Computed values

| Formula | Symmetry | System | Functional | Result |
|---|---|---|---|---|
| Ga2O6Sr3 | I4/mmm | - | hybrid DFT (HSE06) | calculated direct band gap 3.57 eV; calculated band gap with SOC 2.85 eV |
| Al3O6Sc | R3 | - | DFT (r2SCAN) | volume per atom 9 Å³/atom |
| BaLaPd4GeSi3 | P4/mbm | - | DFT (r2SCAN) | volume per atom 20 Å³/atom |
| LaZr3C2N2 | R-3m | - | DFT (r2SCAN) | mass density 6.96 g/cm³; energy above the convex hull of competing phases 34 meV/atom; cohesive energy of the solid 7.10 eV per atom; D(E_F) 0.19 per eV per atom |
| Au4BrF47P8Sb4 | P1 | - | HSE06+D3 | calculated bandgap energy 4.8 eV |
| Zn3BeO4 | Pmn21 | - | hybrid DFT (HSE06) | calculated bandgap energy 3.5 eV |
| ordered Ba0.5Ca0.5Pd2Si2 | P4/mmm | - | DFT (r2SCAN) | magnetic moment 0.0 μB per atom |
| Bi4NiRh | P2/m | (110) surface, sites: 2 | RPA, on RPBE's structures | adsorption energy of OH in the random phase approximation 0.55 eV |